{"formula": "otherwise H-covered Ge(001)-2×1 at ε∥ = −3.0%", "case": "reaction Cl* + H* → HCl(g) (recombinative desorption) with one atom from each of two neighbouring top atoms that aren't dimerised (GeH-Cl and GeH-H), A = 2.41 nm² per surface cell", "xc": "HSE06-D3(BJ)//r²SCAN+rVV10 with a ωB97M-V cluster correction", "remark": "not checked against measurements", "ΔE_rxn (separated products) [eV]": 0.55, "pre-desorption reaction energy (to adsorbed products) [eV]": 0.40, "E_des of the gaseous product [eV]": 0.15}
{"formula": "clean Ge(001)-(2×1) capped with a single atomic layer of Si", "case": "reaction SiH3CH3(g) → SiH2CH3* + H* (dissociative adsorption) at the two atoms of one dimer (bare Si and bare Si), A = 2.56 nm² per surface cell", "xc": "rev-vdW-DF2//r²SCAN+rVV10", "remark": "not checked against measurements", "adsorption energy before reaction, E(adsorbed) − E(separated) [eV]": -0.51, "reaction energy from separated reactants to product [eV]": -2.04}
{"formula": "the reaction cyclo[CH(SiCl2)CHCHCHCH]* → cyclo[CH(SiCl)CHCHCHCH]* + Cl* on Si-terminated ZrSi2(021) (axes c < a < b)", "xc": "r²SCAN+rVV10//rev-vdW-DF2", "remark": "not checked against measurements", "ΔE_rxn (species adsorbed separately) [eV]": -0.67}
{"formula": "hydroxylated alpha-phase Al2O3 (0001) with 15.3 × 10¹⁴ bridging OH groups per cm²", "case": "C atom (in C3H7AlO; bonded to 3 H and C; one of 2 alike) of the adsorbed product of the step O-H* + O-AlMe(OiPr)* → (O)2Al(OiPr)* + CH4 (earlier: AlMe2(OiPr) monomer binds at O-H and loses Me as CH4), adsorbate coverage of 0.73 per nm²", "xc": "r²SCAN+rVV10", "remark": "the product may have lower forms", "C–H bond length [Å]": 1.09, "interatomic distance between bonded C atoms [Å]": 1.52, "height relative to the topmost heavy atom of the surface before adsorption [Å]": 4.5}
{"formula": "(2×1) Si(100) with one hydrogen atom chemisorbed on each atom of the surface dimers", "case": "etch step (*O)2(*SiH)SiF + HF(g) + H2O(g) → (*O)(*SiH)SiF2 + *OH + H2O(g) (HF breaking the Si-O back bond, with H2O as the proton's relay; O inserted in two of its back bonds), simulation cell of 1.18 nm²", "xc": "r²SCAN+rVV10", "length of the new silicon–fluorine bond in the reaction product [Å]": 1.61, "length of the new oxygen–hydrogen bond in the reaction product [Å]": 0.96}
{"formula": "the aqueous cleavage of the Si-Si bond of SiH3-SiH3 (a cluster model of silicon) by HF", "case": "3 further explicit waters, etchant at 1 mol/L, associative path", "xc": "ωB97M-V/C-PCM//B3LYP-D4", "remark": "this method missed its lab check; in ωB97M-V/SMD it lies below a neighboring minimum, so is no barrier from that side", "Gibbs free energy of the first transition state (Si-F bond formation and 2 H transfers) relative to the separated reactants at 25 °C [kJ mol⁻¹]": 94.8}
{"formula": "Mo2N", "sg": "I41/amd", "case": "Ru migration by the vacancy mechanism, on Mo's site, paired with a vacancy of Mo, rich limits set by the pure elements or spontaneous vacancies, ignoring other compounds", "xc": "r2SCAN meta-GGA", "remark": "this method missed its lab check; the host's order may not be its lowest; the perfect host can distort, which makes this less sure; may not be converged with the cell's size; a lower path may be missing; diffusion in real samples may be far faster", "Mo-rich activation energy for diffusion via equilibrium vacancies [eV]": 2.37, "N-rich activation energy for diffusion via equilibrium vacancies [eV]": 2.35}
{"formula": "ring opening of adsorbed cyclo[C(CH)CCCHCH] to adsorbed CHCCHCHCC on the Si-terminated (011) surface of PtSi (lattice parameters b < a < c)", "xc": "rev-vdW-DF2", "remark": "this method missed its lab check", "barrier height from the adsorbed reactant to the transition state [eV]": 2.67}
{"formula": "hexagonal boron nitride", "case": "chlorine replacing nitrogen", "xc": "r²SCAN+rVV10", "nearest-neighbour distance dNN of Cl (neighbour: B), charge +2 [Å]": 1.88, "Cl dopant offset from the lattice site at q = +2 [Å]": 0.81, "nearest-neighbour distance dNN of Cl (neighbour: B), charge +1 [Å]": 1.87, "Cl dopant offset from the lattice site at q = +1 [Å]": 1.08, "nearest-neighbour distance dNN of Cl (neighbour: B), charge 0 [Å]": 1.83, "Cl dopant offset from the lattice site at q = 0 [Å]": 1.38}
{"formula": "Zn(acac) adsorbed on Ru(0001)", "case": "acac: acetylacetonate", "xc": "rev-vdW-DF2", "remark": "this method missed its lab check", "E_f (vs. Zn(s), CH4(g), H2O(g), H2(g)) [eV]": 3.33}
{"formula": "O-site F dopant in low-density a-InGaZnO4 (5.53 g/cc)", "case": "where the host O had bonds of 1.91 Å to Ga and 2.01, 2.03 and 2.19 Å to Zn, Fermi level at the bottom of the conduction band, with respect to 1/2 F2 and 1/2 O2", "xc": "HISS", "remark": "a learned potential made the glass; not checked against measurements; one site in one model", "E_form, charge state +1 [eV]": -0.73, "E_form, charge state -1 [eV]": -0.28}
{"formula": "reaction NH2* → NH* + H* on Mo(110) precovered with 12.5 NH per nm²", "case": "in-plane cell area 1.12 nm²", "xc": "r²SCAN+rVV10//rev-vdW-DF2", "remark": "the same calculation in rev-vdW-DF2 missed its lab check on clean surfaces' barriers; the layer rearranges into a higher form than its reference, and a lower one may exist; the barrier may be too high, as the path starts above the reactants' lowest state", "reverse Ea relative to isolated adsorbed products [eV]": 1.47}
{"formula": "a 5-layer stack of WSe2 in AbA CaC AbA CaC AcA stacking", "case": "sites lettered from the bottom, anions in capitals", "xc": "rev-vdW-DF2", "remark": "not checked against measurements", "difference in mean electrostatic potential at the atomic sites (layer 2 minus layer 1, counted from the bottom) [mV]": 60.6, "difference in mean electrostatic potential at the atomic sites (layer 3 minus layer 2, counted from the bottom) [mV]": -49.9, "difference in mean electrostatic potential at the atomic sites (layer 4 minus layer 3, counted from the bottom) [mV]": 50.4, "difference in mean electrostatic potential at the atomic sites (layer 5 minus layer 4, counted from the bottom) [mV]": -9.2}
{"formula": "K single atom + 2 V_S2 (adjacent columns) in free-standing 1H-MoS2 monolayer", "xc": "RPBE on r²SCAN+rVV10 geometries", "remark": "the same calculation in r2SCAN+rVV10 missed its lab check", "E_ads at the most favorable site, referenced to the isolated atom, positive for binding [eV]": 2.54, "penetration transition-state energy vs. free atom [eV]": 3.14, "most favourable site energy, adatom on the perfect sheet taken as zero [eV]": -1.32, "ΔETS for passing through the sheet (ref. adatom on pristine sheet) [eV]": 4.36}
{"formula": "the transition state of the gas-phase protolysis Ir(EtCp)(cod) + HCOOH → Ir(HCOO)(cod) + EtCpH", "case": "singlet path; EtCpH: 1-ethylcyclopentadiene, cod: 1,5-cyclooctadiene", "xc": "ωB97X-D3(BJ)", "imag. freq. (abs. value) [cm^-1]": 1572, "Hirshfeld fragment charge (first reactant) [e]": 0.04}
{"formula": "hexagonal La2O3", "sg": "P-3m1", "case": "vacancy of O next to a vacancy of O, charge -2, spin 1, on the O site with 6 La at a mean 2.73 Å and the O site with 4 La at a mean 2.39 Å, about Cs symmetry, nucleus: La with 6 O at 2.38 to 2.85 Å, 3.69 Å from the atom with the most spin", "xc": "r²SCAN on HSE06 geometries", "remark": "hardly checked against measurements for such a metal; the orbital term is left out, and may be large; the isotropic part lacks core polarization", "A_iso(¹³⁹La) [MHz]": -30.0, "axial component T of the ¹³⁹La A-tensor (A∥ = a_iso + 2T) [MHz]": 3.90}
{"formula": "beta-silicon nitride", "sg": "P6_3/m", "case": "defect pair of carbon replacing nitrogen and a nitrogen monovacancy, charge +1, spin 1/2, on the N site with 3 Si at a mean 1.74 Å and the N site with 3 Si at a mean 1.74 Å, about C1 symmetry, nucleus: Si with 4 N at 1.72 to 1.75 Å, 4.47 Å from the atom with the most spin", "xc": "HSE06 hybrid DFT", "remark": "this charge is never the stable one; the isotropic part lacks core polarization", "Si-29 contact hyperfine constant [MHz]": -6.87, "²⁹Si anisotropic HFCC A_aniso (A∥ = A_iso + 2A_aniso) [MHz]": -0.78}
{"formula": "the Si adatom on Si-terminated C49 HfSi2(021)", "case": "top atoms shifted to the lowest form found in the cut's own cell", "xc": "RPBE", "remark": "the same calculation in r2SCAN missed its lab check on pure metals' adatoms; a lower path may exist; uses lower magnetic states in which it wasn't relaxed", "energy barrier to migration at right angles to [100] [eV]": 0.94, "diffusion activation energy Q = E_f + Em across [100], stoichiometric crystal at 300 °C [eV]": 1.18}
{"formula": "SiI2 adsorbed on Si/Ti-terminated C54-TiSi2(131) (axes a < b < c)", "xc": "rev-vdW-DF2", "remark": "some starts fell apart, so it may be short-lived", "nearest-neighbor distance from adsorbate Si to surface Si [Å]": 2.39, "minimum adsorbate–surface Si–Ti distance [Å]": 2.55, "minimum adsorbate–surface I–Ti distance [Å]": 2.83, "longest I-Si bond length in the adsorbate [Å]": 2.65}
{"formula": "the Σ7 (111) twist grain boundary in diamond-cubic C", "xc": "r2SCAN meta-GGA", "remark": "from thin grains and few k-points, so it can be tenths of an eV off", "highest filled level measured from the bulk valence band maximum [eV]": -0.08, "lowest unoccupied state energy referenced to the bulk conduction-band minimum [eV]": 0.24}
{"formula": "elementary step CH2C(CH2)NH2* + * → CH2C(CH2)NH* + H* on θ-CuAl2(001) with Al termination", "xc": "r²SCAN+rVV10//rev-vdW-DF2", "remark": "not checked against measurements; the surface itself rearranges", "ΔE_rxn (species adsorbed separately) [eV]": -0.77}
{"formula": "CaF2-type cobalt disilicide", "case": "silver–vacancy pair moving on the cobalt sublattice, path: the lowest for long-range travel", "xc": "DFT (PBEsol)", "remark": "not checked against measurements", "energy barrier to migration with the cell volume changed hydrostatically by -1.5% [eV]": 2.393, "energy barrier to migration with the cell volume changed hydrostatically by +1.5% [eV]": 2.231, "minimum hopping barrier among orientations at ε_biaxial = -2% in the (001) plane [eV]": 2.372, "minimum hopping barrier among orientations at ε_biaxial = +2% in the (001) plane [eV]": 2.300, "lowest migration barrier over all orientations with uniaxial stress along [100] giving -1% strain [eV]": 2.340, "lowest migration barrier over all orientations with uniaxial stress along [100] giving +1% strain [eV]": 2.279}
{"formula": "amorphous indium gallium zinc oxide with an atomic ratio of In:Ga:Zn = 2:1:1", "case": "O atom (bonded to 2 In and 1 Ga at 1.86 to 2.40 Å), quenched structure 4, no defects", "xc": "r2SCAN meta-GGA", "remark": "such values missed their lab check; a learned potential made the glass", "¹⁷O quadrupolar coupling constant C_Q [MHz]": 5.41, "asymmetry parameter of the nuclear quadrupole interaction": 0.75}
{"formula": "amorphous Si2N2O with 1.7 NH2, 3.4 OH and 3.4 NH per nm²", "case": "reaction NH2* + H2O2 → OOH* + NH3 (surface group's replacement), A = 1.18 nm² per surface cell", "xc": "r²SCAN+rVV10", "remark": "its edge-sharing tetrahedra may be unusually reactive; one patch of a glass that a learned potential made", "r(Si-O), bond formed, in the product geometry [Å]": 1.67}
{"formula": "gas-phase reaction GaMe3(OMe2) → GaMe3 + Me2O", "xc": "a collision-limit estimate on ωB97M-V//PBE0-D3(BJ)", "remark": "not checked against measurements", "log10 of an upper bound on the high-pressure rate constant in s⁻¹ at 200 °C": 12.0, "log10 of an upper bound on the high-pressure rate constant in s⁻¹ at 300 °C": 13.0}
{"formula": "single F-for-O substitution in an amorphous oxide with cation composition In:Ga:Zn = 2:1:3", "case": "at an O site originally bonded to Ga at 1.84 Å, Zn at 2.00 Å, Ga at 2.15 Å, In at 2.18 Å, Fermi level at the conduction band minimum, against ½F2 and ½O2", "xc": "HSE06 (relaxed in HSE06)", "remark": "a learned potential made the glass; not checked against measurements; one site in one model", "E_form, charge state +1 [eV]": -0.59, "E_form, charge state -1 [eV]": 0.36}
{"formula": "t-Hf0.5Zr0.5O2:Ga (P42/nmc) with 6.25% Ga on the cation sublattice and 1.56% charge-compensating V_O on the O sublattice", "case": "in-plane lattice fixed to the polar phase's (001) plane at -2% biaxial strain, most stable orientation of this phase, one Hf15Zr15Ga2O63 special quasirandom structure", "xc": "r²SCAN+rVV10", "remark": "the tetragonal cell is distorted, and is tetragonal only on average", "mean Born charge of gallium [e]": 3.29, "mean Born charge of hafnium [e]": 5.20, "mean Born charge of zirconium [e]": 5.34, "mean Born charge of oxygen [e]": -2.61}
{"formula": "In-Zn-O in the amorphous phase (In:Zn at. ratio 1:3)", "case": "Zn atom (neighbours O at 1.90, 1.99 and 2.05 Å; nearest metal Zn at 2.66 Å; 2.17 Å from the defect) with the most spin in its sphere at an O vacancy (charge +1; the missing O was bonded to 1 In and 3 Zn; nearest metals Zn at 2.0 Å, Zn at 2.2 Å, In at 2.4 Å, Zn at 2.8 Å and Zn at 3.4 Å)", "xc": "LAK on r²SCAN geometries", "remark": "not checked against measurements; a learned potential made the glass; it may ionize in a larger cell; the isotropic part lacks core polarization; this form is never the stable one in HSE06", "isotropic part of the ⁶⁷Zn hyperfine interaction [MHz]": 322, "principal value of A(⁶⁷Zn) with the smallest magnitude [MHz]": 312, "intermediate-magnitude principal component of the zinc-67 hyperfine interaction [MHz]": 312, "⁶⁷Zn hyperfine principal value (largest in magnitude) [MHz]": 341}
{"formula": "gas-phase reaction [AlF3]2 → 2 AlF3", "xc": "a collision-limit estimate on ωB97M(2)//PBE0-D3(BJ)", "remark": "not checked against measurements", "log10 of an upper bound on the high-pressure rate constant in s⁻¹ at 200 °C": -3.7, "log10 of an upper bound on the high-pressure rate constant in s⁻¹ at 300 °C": 0.1, "log10 of an upper bound on the high-pressure rate constant in s⁻¹ at 400 °C": 2.8}
{"formula": "S-doped InAs (F-43m, 5.6×10²⁰ cm⁻³, 3.12% of As sites substituted)", "case": "neutral dopants in a periodic supercell, lattice constants fixed at the undoped r2SCAN+rVV10 values, without SOC", "xc": "LAK on r²SCAN geometries", "remark": "the same calculation in HSE06 missed its lab check", "calculated ΔEg (undoped host, same electron density, jellium background) [eV]": -0.007}
{"formula": "3C-silicon carbide", "case": "hydrogen replacing carbon, neutral charge state, spin S = 1/2, off-site relaxation of hydrogen, concentration 1x10^20 cm^-3", "xc": "HSE06 (partly with r²SCAN force constants) + T-matrix and Boltzmann transport", "remark": "the same calculation in r2SCAN missed its lab check; leaves out scattering by the defect's spin or reorientation; may not be converged in the phonon mesh; from a small supercell, whose images affect the defect strongly", "lattice thermal conductivity reduction at 300 K [%]": 66, "additional thermal resistivity at 300 K [m K/kW]": 3.6}
{"formula": "oxidation of the Si-Si linkage in Si(OH)3-SiH3 (a molecular model of silicon) in aqueous media with H2O2 as the oxidant", "case": "1 further explicit water, etchant at 1 mol/L, multistep oxidation", "xc": "r²SCAN-D4/SMD//B3LYP-D4", "remark": "this method missed its lab check", "overall free-energy barrier ΔG‡ (25 °C, largest climb from the reactants or any earlier minimum) [kJ mol⁻¹]": 91.6, "common logarithm of the transition-state theory (TST) rate per bond per second in 1 molar etchant at 25 °C": -3.2}